1. CsRbSnI₄Br₂ (I4̄m2, #119): PBEsol (remark: doubtful: the cell and its end members may not have kept one structure) energy of mixing from CsRbSnI6 and CsRbSnBr6 in the F-43m structure 6.904 meV/atom
2. CsRbSnI₂Br₄ (I4̄m2, #119): revTPSS energy of mixing from CsRbSnI6 and CsRbSnBr6 in the F-43m structure 6.091 meV/atom